First-principles data

With SOGGA11, we obtain for a neutral Ru interstitial in KRuTeO6 in P312 (27-atom cell) (remark: not the ground state) a net spin magnetisation per cell of 7.001 μB and a largest on-site spin moment of 1.416 μB.

Calculations on a (11-20)-oriented surface of Zr2Pd3NiAl2 in P3m1, No. 156 (film 10.5 angstroms in thickness) with SOGGA yield a density of states N(E) averaged over approximately EF ± 0.2 eV of 0.680 states/eV per atom.

Calculations on LaCo2Ga5 in Immm with HSE06 yield an E_f of -0.34 eV atom⁻¹.

Calculations on Ta3Ge2 in P4/mbm, No. 127 with r2SCAN yield a density of states N(E) averaged over approximately EF ± 0.4 eV of 0.466 states/eV per atom.

With rVV10, we obtain for BaMg2AgIn in I4mm, No. 107 (remark: doubtful: it includes the strain energy of another functional's geometry) an E_f of -0.26 eV atom⁻¹.

Calculations on Bi7SbS12 in Pm, No. 6 with rev-vdW-DF2 yield an electron effective mass m* of 0.43 m_e.

With vdW-DF3-opt2, we obtain for the (110) surface of Y3PdAg2 in P4/mmm (5.0 Å film) a workfunction of 3.37 eV.

With SevenNet-l3i5 (machine-learned potential), we obtain for a neutral La vacancy in La2PdNi3As4 in P-4m2 (30-atom cell, from the pure elements) an E_form of 4.00 eV.